Si, H interstitial paired with a substitutional Pt dopant, charge -1, C1 but nearly Cs symmetry, local vibrational mode: the 2nd highest of 3, a bend or wag of H across its bond to Pt | PBEsol at r2SCAN's lattice (remark: the ground state's spin is unsure) | vibrational wavenumber in the harmonic approximation using a cell with 64 sites and a single k point: 611 cm^-1
Ga1 N1, Ba-on-Ga substitution, defect charge -1, concentration 1e20 cm⁻³, carrier-phonon scattering not included | r2SCAN + T-matrix and Boltzmann transport (remark: this method missed its lab check on dopants that give free carriers) | average phonon-defect relaxation rate 1/τ at 1 THz, mass mismatch only: 0.046 ns⁻¹ | average phonon-defect relaxation rate 1/τ at 1.5 THz, mass mismatch only: 0.27 ns⁻¹ | average phonon-defect relaxation rate 1/τ at 2 THz, mass mismatch only: 1.1 ns⁻¹ | average phonon-defect relaxation rate 1/τ at 3 THz, mass mismatch only: 12 ns⁻¹ | average phonon-defect relaxation rate 1/τ at 4 THz, mass mismatch only: 71 ns⁻¹ | average phonon-defect relaxation rate 1/τ at 6 THz, mass mismatch only: 26 ns⁻¹